First-principles data

Crystal; Case; Theory; Remark; Result
pristine RuAl (110) facet; "Si atom (in C4H11NSi; bonded to H and N, and to 2 Ru and Al of the surface) of reacted SiH3(NEt2) (split into C4H11NSi (on Al and Ru) and 2 × H (on Ru)), coverage 1.00 × 10¹⁴ cm⁻²"; PBEsol ΔSCF on r2SCAN+rVV10 geometries; "not checked against measurements; other products may be lower"; core-level Si 2p3/2 binding-energy shift (relative to Si bonded to 3 H and N in gaseous SiH3(NEt2), after adding the adsorbate-free surface's work function) -2.32 eV
hydroxylated m-HfO₂(1̄11) with terminal and bridging OH coverages of 2.3 and 2.3 nm⁻²; "Si atom (bonded to N and 3 C; one of 2 alike) of intact adsorbed SiMe3(NHSiMe3), coverage 0.76 × 10¹⁴ cm⁻²"; HSE06 ΔSCF on r2SCAN+rVV10 geometries; not checked against measurements; core-level Si 2p3/2 binding-energy shift (relative to Si bonded to N and 3 C in gaseous SiMe3(NHSiMe3)) -0.03 eV
Mo(110) surface with a 1/2 ML (2×1) oxygen overlayer in threefold sites; "Si atom (in H6NSi3; bonded to 2 H and N, and to Mo of the surface) of reacted trisilylamine (split into H6NSi3 (on Mo and O) and 3 × H (on Mo)), coverage 0.89 × 10¹⁴ cm⁻²"; RPBE ΔSCF on r2SCAN+rVV10 geometries; "not checked against measurements; other products may be lower"; chemical shift of the silicon 2p3/2 binding energy relative to silicon bound to 3 H and N in SiH₃(NSi₂H₆) vapour, after adding the work function that the surface has before adsorption -2.23 eV
α-cristobalite SiO₂(101) surface with 4.9 single silanol groups per nm²; "Si atom (in C2H7OSi; bonded to O and 2 C, and to O of the surface) of the adsorbed product of the step O-SiMe2(NMe2)* + H2O → O-SiMe2(OH)* + HNMe2 (earlier: SiMe2(NMe2)2 binds at O-H and loses NMe2 as HNMe2), coverage 0.61 × 10¹⁴ cm⁻²"; HSE06 ΔSCF on r2SCAN+rVV10 geometries; "not checked against measurements; the product may have lower forms"; Si 2p3/2 core-electron binding energy shift (ΔCEBE) relative to Si attached to 2 N and 2 C in gaseous (Me2N)2SiMe2 1.31 eV
amorphous Al2O3 with 7.2 F per nm²; Si atom (bonded to H and 3 N) of intact adsorbed SiH(NMe2)3, coverage 0.90 per nm²; PBEsol ΔSCF on r2SCAN+rVV10 geometries; "not checked against measurements; one small patch, and a learned potential made the glass; the surface is metastable, as it has a lower form"; core-level Si 2p3/2 binding-energy shift (relative to Si bonded to H and 3 N in gaseous SiH(NMe2)3) 1.45 eV
adsorbate-free Cu (111) facet; "Si atom (in C2H6ClSi; bonded to 2 C and Cl, and to 3 Cu of the surface) of reacted SiMe2Cl2 (split into C2H6ClSi (on Cu) and Cl (on Cu)), coverage 1.14 × 10¹⁴ cm⁻²"; PBEsol ΔSCF on r2SCAN+rVV10 geometries; "not checked against measurements; other products may be lower"; core-level Si 2p3/2 binding-energy shift (relative to Si bonded to 2 C and 2 Cl in gaseous SiMe2Cl2, after adding the adsorbate-free surface's work function) -2.66 eV
adsorbate-free W (110) facet; "Si atom (in SiH; bonded to H, and to 4 W of the surface) of reacted SiH2Cl2 (split into SiH2 (on W) and 2 × Cl (on W)), coverage 0.88 × 10¹⁴ cm⁻²"; PBEsol ΔSCF on r2SCAN+rVV10 geometries; "not checked against measurements; other products may be lower"; Si 2p3/2 XPS chemical shift vs. Si bonded to 2 H and 2 Cl in SiH₂Cl₂ vapor with the adsorbate-free surface's work function added -4.31 eV
bare C54-TiSi2(001); "Si atom (bonded to N and 3 C; one of 2 alike) of intact adsorbed SiMe3(NHSiMe3), coverage 0.64 per nm²"; RPBE ΔSCF on r2SCAN+rVV10 geometries; "not checked against measurements; the thin slab distorts; the surface is metastable, as it has a lower form; a bond of the surface opens; the hole is probably overscreened in this small cell"; core-level Si 2p3/2 binding-energy shift (relative to Si bonded to N and 3 C in gaseous SiMe3(NHSiMe3), after adding the adsorbate-free surface's work function) -0.49 eV
distorted cubic TaN(100) without adsorbates; "Si atom (in H2ISi; bonded to 2 H and I, and to Ta of the surface) of reacted SiH2I2 (split into H2ISi (on Ta) and I (on Ta)), coverage 0.65 × 10¹⁴ cm⁻²"; RPBE ΔSCF on r2SCAN+rVV10 geometries; "not checked against measurements; the thin slab distorts; the surface is metastable, as it has a lower form; the slab is probably too thin, so it may be 0.4 eV off; other products may be lower"; Si 2p3/2 XPS chemical shift vs. Si bonded to 2 H and 2 I in SiH₂I₂ vapor with the adsorbate-free surface's work function added -4.53 eV
0.25 ML O(hcp)/Ru(0001)-(2×2); Si atom (bonded to N and 3 C) of intact adsorbed SiMe3(NEt2), coverage 0.99 × 10¹⁴ cm⁻²; r2SCAN ΔSCF on r2SCAN+rVV10 geometries; "not checked against measurements; the hole is probably overscreened in this small cell"; "core-level Si 2p3/2 binding-energy shift (relative to Si bonded to N and 3 C in gaseous SiMe3(NEt2), after adding the adsorbate-free surface's work function) -0.08 eV; final-state (screening) part of the Si 2p3/2 shift (relative to Si bonded to N and 3 C in gaseous SiMe3(NEt2), after adding the adsorbate-free surface's work function) -1.53 eV"
clean (100) surface of silicon with p(2×2) ordering of buckled dimers; "Si atom (in SiH3; bonded to 3 H, and to Si of the surface) of reacted SiH3Cl (split into SiH3 (on Si) and Cl (on Si)), coverage 0.85 × 10¹⁴ cm⁻²"; HSE06 ΔSCF on r2SCAN+rVV10 geometries; "not checked against measurements; other products may be lower"; ΔEB(Si 2p3/2) relative to gaseous SiH₃Cl (reference Si bound to 3 H and Cl) -2.89 eV
bare non-crystalline InGaZnO₄; Si atom (bonded to 4 O, and to O of the surface) of intact adsorbed Si(OEt)4, coverage 0.86 × 10¹⁴ cm⁻²; r2SCAN ΔSCF on r2SCAN+rVV10 geometries; "not checked against measurements; one small patch, and a learned potential made the glass; at best metastable, as a reacted form is lower"; "core-level Si 2p3/2 binding-energy shift (relative to Si bonded to 4 O in gaseous Si(OEt)4) 0.72 eV; initial-state part of the Si 2p3/2 shift (relative to Si bonded to 4 O in gaseous Si(OEt)4) 1.93 eV; final-state (screening) part of the Si 2p3/2 shift (relative to Si bonded to 4 O in gaseous Si(OEt)4) -1.21 eV"
Ir(111) with one fcc-bound O atom per four top-layer Ir atoms (2×2 periodicity); "Si atom (bonded to 3 Cl and Si; one of 2 alike) of intact adsorbed Si2Cl6, coverage 0.98 × 10¹⁴ cm⁻²"; r2SCAN ΔSCF on r2SCAN+rVV10 geometries; "not checked against measurements; at best metastable, as a reacted form is lower"; "binding-energy shift ΔEB of the Si 2p3/2 level from that of Si bound to 3 Cl and one Si in gaseous Si₂Cl₆ after addition of the adsorbate-free surface's work function φ -0.91 eV; silicon 2p3/2 binding energy shift excluding final-state relaxation (measured from Si with 3 Cl and one Si as bonded neighbours in Si₂Cl₆ vapour, aligned to the vacuum level by adding the adsorbate-free work function) 0.60 eV; final-state contribution to the Si 2p3/2 core-level shift relative to Si bonded to 3 Cl and Si in gas-phase Si₂Cl₆ after adding the work function of the adsorbate-free surface -1.51 eV"
clean (100) surface of germanium with p(2×2) ordering of buckled dimers; "Si atom (in C3H9Si; bonded to 3 C, and to Ge of the surface) of the adsorbed product of the step SiMe3(NMe2) → SiMe3* + NMe2*, coverage 0.78 × 10¹⁴ cm⁻²"; PBEsol ΔSCF on r2SCAN+rVV10 geometries; "not checked against measurements; the product may have lower forms"; Si 2p3/2 binding energy minus that of Si coordinated by one N and 3 C in gas-phase N-(trimethylsilyl)dimethylamine -1.14 eV
hydroxylated hexagonal La2O3(0001), with 10.0 OH per nm²; "Si atom (in C3H9Si; bonded to 3 C, and to O of the surface) of the adsorbed product of the step O-H* + SiMe3(NMe2) → O-SiMe3* + HNMe2, coverage 0.83 per nm²"; PBEsol ΔSCF on r2SCAN+rVV10 geometries; "not checked against measurements; one of several forms of this termination; the surface is metastable, as it has a lower form; the product may have lower forms; a little less sure, as it converged slowly"; Si 2p3/2 binding energy minus that of Si coordinated by one N and 3 C in gas-phase N-(trimethylsilyl)dimethylamine -1.43 eV
clean NiSi(010) (Pnma setting, b the shortest axis); "Si atom (in Cl2HSi; bonded to H and 2 Cl, and to Si of the surface) of reacted SiHCl3 (split into Cl2HSi (on Ni and Si) and Cl (on Si)), coverage 0.89 × 10¹⁴ cm⁻²"; r2SCAN ΔSCF on r2SCAN+rVV10 geometries; "not checked against measurements; the thin slab distorts; the surface is metastable, as it has a lower form; other products may be lower"; "ΔBE(Si 2p3/2) vs. Si bonded to H and 3 Cl in SiHCl₃(g) (adsorbate-free surface work function added) -3.41 eV; initial-state part of the Si 2p3/2 shift (relative to Si bonded to H and 3 Cl in gaseous SiHCl3, after adding the adsorbate-free surface's work function) -0.77 eV; final-state (screening) part of the Si 2p3/2 shift (relative to Si bonded to H and 3 Cl in gaseous SiHCl3, after adding the adsorbate-free surface's work function) -2.64 eV"